DFT results

When gaseous HfH(iPr)3 (name: hydridotriisopropylhafnium) is calculated with ωB97M-V//ωB97X-D3(BJ) (remark: the ion is at best metastable), the Hf 5d share of the extra electron's orbital in the relaxed anion is 84 %, the Hf 6s share of the extra electron's orbital in the relaxed anion is 8 % and the root-mean-square radius of the extra electron's orbital in the relaxed anion is 1.8 Å.
When an isolated pair of neutral Ne atoms (lowest electronic state found, classical scattering by the repulsive part of the potential, by centre-of-mass energy) is calculated with scalar-relativistic ωB97M-V (remark: the same calculation in r2SCAN missed its lab check on noble gases' repulsion below 80 eV), the momentum-transfer cross section (at 100 eV) is 2.04 Å², the momentum-transfer cross section (at 300 eV) is 0.955 Å², the momentum-transfer cross section (at 1000 eV) is 0.412 Å² and the momentum-transfer cross section (at 3000 eV) is 0.158 Å².
When the gas-phase dissociative ionization e⁻ + TeH(iPr) → Te(iPr)⁺ + H + 2 e⁻ is calculated with PBE0-D3(BJ)//ωB97X-D3(BJ) (remark: not checked against measurements), the thermochemical threshold energy at 0 K is 10.69 eV.
We ran PBEsol on r2SCAN+rVV10 geometries on Y in place of Zr paired with a vacancy of O at the 180° domain wall on (100) in polar orthorhombic (Pca21) ZrO2 (with the tetragonal pattern kept and the polar layers in register, charge +1, defect at (0, 0, 0) and (0.25, -0.25, 0.25) of the non-polar parent's cell, 3-fold O site, one defect per 51 Å² of wall) (remark: not checked against measurements; the defect changes its form as the wall passes; uncorrected for its images' field, which can attract the wall) and found that its size of its energy difference between the two domains is 0.092 eV.
We ran r2SCAN ΔSCF on r2SCAN+rVV10 geometries on a surface Al atom (bonded to 3 O, and to O of the adsorbate; 0.3 Å above the adsorbate-free surface's top heavy atom) beside intact adsorbed iPrOH on clean α-Al2O3(0001) surface (adsorbate coverage of 0.73 per nm²) (remark: its calibration, in a metal, may not carry over) and found that its core-level Al 2p3/2 binding energy (from the vacuum level of the adsorbate-free surface, calibrated to one measured line) is 78.57 eV.
When the reaction C5H7O2* + H2 → Hacac + H* at a full inhibitor layer of acetylacetone (enol) (bound by Hacac + OH* → C5H7O2* + H2O; 2.0 per nm²) on amorphous TiO2 with 4.1 OH per 100 Å² of surface (surface cell area 1.46 nm²) is calculated with r2SCAN+rVV10 (remark: one patch of a glass that a learned potential made), the H-O distance at the transition state (a bond that the reaction forms) is 1.22 Å, the H-Ti distance at the transition state (a bond that the reaction forms) is 1.83 Å, the H-H distance at the transition state (a bond that the reaction breaks) is 0.98 Å, the O-Ti distance at the transition state (a bond that the reaction breaks, shorter of two) is 2.01 Å, the O-Ti distance at the transition state (a bond that the reaction breaks, longer of two) is 3.22 Å and the lower bound on the transition state's imaginary frequency is 550 cm-1.
When the reaction RuCp2 → C10H9Ru* + H* (by C-H scission, on the surface's metal atoms; RuCp2 = bis(cyclopentadienyl)ruthenium) at a full inhibitor layer of bis(dimethylamino)dimethylsilane (bound by SiMe2(NMe2)2 → SiC4H12N* + C2H6N*; 1.1 per nm²) on bare TiN(100) (1.78 nm² cell, gas at 10 Pa) is calculated with transition-state theory on r2SCAN+rVV10 (remark: not checked against measurements; its electronic state is in doubt; with estimated vibrations), the Arrhenius activation energy of the reaction from the adsorbed state (250 °C) is 1.66 eV, the log10 of the prefactor of the reaction from the adsorbed state in s⁻¹ (250 °C) is 12.8 and the log10 of the rate constant of the reaction from the adsorbed state in s⁻¹ (250 °C) is -3.2.
When the reactant complex of the gas-phase reaction MoO2Br2 + Si(NH2)4 → MoO2(NHSi(NH2)3)Br + HBr (singlet; second reactant: a molecular model of an amino group; surface modeled: silicon nitride) is calculated with ωB97X-D3(BJ), the H-Br distance (bond that the reaction forms) is 2.86 Å and the H-Br Mayer bond order (bond that the reaction forms) is 0.00.
We ran harmonic transition-state theory on r2SCAN+rVV10//rev-vdW-DF2 on NH3* → NH2* + H* on Mo(110) precovered with 5.3 Cl/nm² (supercell area of 1.12 nm²) (remark: the same calculation in rev-vdW-DF2 missed its lab check on clean surfaces' barriers; the layer rearranges into a higher form than its reference, and a lower one may exist) and found that its log10 of the forward rate constant in s⁻¹ (200 °C) is 3.3, its log10 of the forward rate constant in s⁻¹ (300 °C) is 4.9, its log10 of the forward rate constant in s⁻¹ (400 °C) is 6.1 and its log10 of the backward rate constant in s⁻¹ (300 °C, per site at unit coverages) is -0.7.
When a free-standing 1.73 nm diameter [111] nanowire of Ta in Im-3m (37 atoms per repeat, 300 K, current along the wire) is calculated with RPBE on rescaled r2SCAN geometries (remark: not checked against measurements; functionals differ widely on its moments; its moments gain little, and may vanish with more k-points; the k-mesh may miscount a channel), the ballistic conductance (Fermi level shifted by -0.2 eV) is 23.4 G₀, the ballistic conductance (Fermi level shifted by -0.1 eV) is 25.7 G₀, the ballistic conductance (Fermi level shifted by +0.1 eV) is 22.6 G₀ and the ballistic conductance (Fermi level shifted by +0.2 eV) is 21.5 G₀.
When the reaction Si-CH3 + H2O → Si-OH + CH4 of one molecule with one Si-CH3 bond in low-k organosilicate glass (SiCOH) with a 2:3 CH3:Si ratio (Si27C18O45H54 supercell) (single site chosen for a low-energy transition state: bond length 1.83 Å, Si under attack with 3 O and 1 C neighbors, departing C with 3 H and 1 Si neighbors and angles to the bond of 110°, 111° and 113°) is calculated with r2SCAN on r2SCAN+rVV10 geometries (remark: the same calculation in r2SCAN+rVV10 missed its lab check on reaction energies; the glass is a bond-switching model), the reaction energy (from the free gas and the empty glass, with the by-product removed to the gas, negative if favourable) is -1.40 eV.
When the etch step *Hf + *OH + HF(g) + H2O(g) → *Hf-F + H2O(g) + H2O(g) (HF turning OH into H2O, with H2O as the proton's relay) on amorphous HfO2 slab with an areal density of 6.7 OH per nm² (1.19 nm² supercell) is calculated with rev-vdW-DF2//r2SCAN+rVV10 (remark: not checked against measurements; a better way to the gas may need less; one patch of a glass that a learned potential made; the barrier may be largely the molecule's release from another site), the overall barrier (largest rise from any state to a later one, desorption included) is 1.02 eV.
We ran scalar-relativistic r2SCAN on an isolated neutral He–Ge atom pair (lowest-lying state found, taken as positive with the positive pole at Ge) and found that its dipole moment (2.2 Å apart) is -0.38 D and its dipole moment (2.4 Å apart) is -0.25 D.
We ran rev-vdW-DF2 on the reaction CH3CH2CH2C* → CH3CH2CHC* + H* on Al-terminated Al3Ti(110) and found that its C-H distance in the transition state (breaking bond) is 1.65 Å, its magnitude of the transition state's imaginary frequency (rigid slab) is 629 cm-1, its net Bader charge on the adsorbate in the transition state is -2.31 e and its zero-point correction to the forward barrier is -0.15 eV.
We ran scalar-relativistic r2SCAN on an isolated neutral Ir–Pb atom pair (lowest-energy state found, with respect to the isolated atoms) (remark: not checked against measurements) and found that its interaction energy (0.45 Å apart) is 8218.6 eV, its interaction energy (0.5 Å apart) is 5708.2 eV, its interaction energy (0.6 Å apart) is 2983.2 eV, its interaction energy (0.7 Å apart) is 1677.1 eV, its interaction energy (0.8 Å apart) is 984.1 eV and its interaction energy (0.9 Å apart) is 597.9 eV.
We ran r2SCAN on tetragonal ZrO2 (P42/nmc) whose cation sites are 3.12% Al and 3.12% Y and whose O sites are 1.56% vacant for charge compensation (fully relaxed, single Zr30AlYO63 SQS) (remark: the same calculation in r2SCAN+rVV10 missed its lab check) and found that its mean static permittivity (at fixed strain) is 47.9, its lowest principal static permittivity (at fixed strain) is 19.6, its middle principal static permittivity (at fixed strain) is 58.5 and its highest principal static permittivity (at fixed strain) is 65.6.
We ran B2GP-PLYP-D3(BJ)//ωB97X-D3(BJ) on gaseous IrCp(thf) (name: (cyclopentadienyl)(tetrahydrofuran)iridium) (remark: not checked against measurements; a ground state's spin is unsure) and found that its vertical ionization energy is 5.43 eV, its adiabatic ionization energy is 5.17 eV, its adiabatic electron affinity (the anion is in loosely held pieces) is 0.17 eV and its anion vertical detachment energy (the anion is in loosely held pieces) is 1.49 eV.
When gaseous SiI(NMe2)⁻ (doublet, anion of: (dimethylamido)iodosilicon) is calculated with ωB97X-D3(BJ), the Si-I distance is 2.734 Å, the Si-N distance is 1.775 Å and the I-Si-N angle is 97 degrees.
We ran LAK on r2SCAN geometries on the nearest metal to an H on metal at interstitial H (charge -1) in amorphous indium gallium zinc oxide with an atomic ratio of In:Ga:Zn = 2:1:2 (remark: such values missed their lab check; a learned potential made the glass; some sites include a lasting rearrangement of the glass; most sites probably have a lower form) and found that its size of the quadrupole coupling C_Q of ⁶⁷Zn (mean over 9 sites where that is Zn) is 19.8 MHz, its size of the quadrupole coupling C_Q of ⁶⁷Zn (lowest of 9 sites where that is Zn) is 10.0 MHz, its size of the quadrupole coupling C_Q of ⁶⁷Zn (highest of 9 sites where that is Zn) is 38.1 MHz and its scatter (1σ) of the size of the quadrupole coupling C_Q of ⁶⁷Zn (over 9 sites where that is Zn) is 7.7 MHz.
We ran HSE06 on r2SCAN geometries on an O atom (bonded to 1 Ga and 2 Zn at 1.82 to 1.94 Å) in amorphous InGaZnO4 of low density (4.75 g/cm³) (defect-free, quenched sample 8) (remark: such values missed their lab check; a learned potential made the glass) and found that its quadrupole coupling C_Q of ¹⁷O is 3.87 MHz.
We ran scalar-relativistic ωB97M-V on an isolated neutral Kr–Zr atom pair (lowest-energy state found, with respect to the isolated atoms) (remark: not checked against measurements) and found that its interaction energy (0.7 Å apart) is 709.1 eV, its interaction energy (0.8 Å apart) is 447.8 eV, its interaction energy (0.9 Å apart) is 294.3 eV, its interaction energy (1 Å apart) is 196.8 eV, its interaction energy (1.1 Å apart) is 133.8 eV and its interaction energy (1.2 Å apart) is 92.15 eV.
When an isolated neutral Nb–Pd atom pair (lowest state found, head-on (180° c.m. scattering), c.m. energies) is calculated with scalar-relativistic CCSD(T) (remark: not checked against measurements; less sure, as one determinant describes the pair poorly), the distance of closest approach (at 100 eV) is 1.132 Å and the distance of closest approach (at 1000 eV) is 0.685 Å.
When crystalline Pd(acac)2 (molecular solid, space group: P21/c, formula units per primitive cell: 2) is calculated with rev-vdW-DF2 (remark: this method missed its lab check on differences between like compounds), the change in zero-point energy on sublimation is -4.8 kJ/mol.
We ran PBEsol on rescaled r2SCAN geometries on a free-standing 0.61 nm diameter [0001] nanowire of tungsten carbide in P-6m2, hexagonal (8-atom W4C4 repeat unit, axial transport at 300 K) (remark: not checked against measurements; partly reconstructed from the ideal cut; functionals differ widely on its moments) and found that its ballistic conductance (Fermi level shifted by -0.2 eV) is 4.22 G₀, its ballistic conductance (Fermi level shifted by -0.1 eV) is 4.45 G₀, its ballistic conductance (Fermi level shifted by +0.1 eV) is 4.30 G₀ and its ballistic conductance (Fermi level shifted by +0.2 eV) is 5.59 G₀.